Simulation summary

$\mathrm{Au_{Zn}}$ (site 2 of 2) in Zn$_{2}$CdS$_{3}$ [P6$_{3}$mc, #186] (1-in-16 replacement) was studied in r2SCAN+D3(BJ), where its substitution energy E$_{sub}$ equals 3.01 eV. a MoCa$_{2}$N$_{3}$(001) slab [P$\bar{1}$, #2] (slab thickness = 11.8 Å) was studied in DFT (r2SCAN), where its ionization energy equals 4.37 eV.